PET-MAD-S 1.6 (machine-learned potential) run on Sc2BAlN4 (R3m) finished: formation energy per atom = -1.04 eV/atom